First-principles data

monoclinic Ba2AuN2 (010) surface [C2/c, monoclinic], film 6.4 angstroms in thickness
functional: r²SCAN+D4
surface energy σ: 0.62 J/m2

NaNpCO$_5$ [Pmn2$_1$, no. 31]
functional: HSEsol
calculated band-gap energy: 3.80 eV

Sc5Si3 [P63/mcm], Ba substituting for Sc (8-fold site), 1 in 20
functional: r2SCAN
mean density of states in a window of roughly ±0.4 eV centred on E$_F$: 0.582 states/eV per atom

K$_2$BeGeTe$_4$ [I-4, no. 82], neutral Ge-site vacancy (V$_{\mathrm{Ge}}$), 32-atom cell
functional: HSE06
calculated largest energy gap near the Fermi level: 1.578 eV
calculated ε(lowest unoccupied) − ε(highest occupied): 1.578 eV

CrMoCN [P-3m1]
functional: r2SCAN
cell length a: 2.777 angstrom
lattice parameter c: 10.93 angstrom
D$_{calc}$: 7.918 g/cc
average nearest-neighbor distance: 2.069 angstrom
min. internuclear distance: 2.027 angstrom

Nb8Ge [Fmmm], (010) surface, 9.7 Å film
functional: HSE06
work function: 4.03 eV

Mg$_2$Zr$_2$Ti [I4/mmm, no. 139]
functional: LDA
mean density of states in a window of roughly ±0.2 eV centred on E$_F$: 0.629 states/eV per atom

ScPt$_2$Zn [I4/mmm, no. 139], neutral Pt on the Sc site (Pt$_{\mathrm{Sc}}$), 32-atom cell
functional: PBEsol
mean density of states in a window of roughly ±0.4 eV centred on E$_F$: 0.290 states/eV per atom

IrRh2In3 [Cmmm], (010) surface, 6.6 Å film
functional: PBEsol
mean density of states in a window of roughly ±0.2 eV centred on E$_F$: 0.723 states/eV per atom

RbAuS$_2$ [Cmcm, no. 63], (100) face, 5.7 Å film
functional: HSE06
calculated E$_g$ (direct): 2.598 eV

Zr$_8$Cu [I4/mmm, no. 139]
functional: PBEsol
lowest optical phonon frequency at Γ (imaginary shown as negative): 48.09 cm-1

SrMg$_2$Y [P4/mmm, no. 123]
functional: optB88-vdW
calculated band-gap energy: 0.00 eV